DFT results

Task: estimate the r2SCAN+rVV10 result for Zn4Te3S (space group P-43m).
Answer: K0 57 GPa

Q: What does DFT-r2SCAN give for IrRuSc2 (space group Fm-3m)?
A: The K0 is 168 GPa.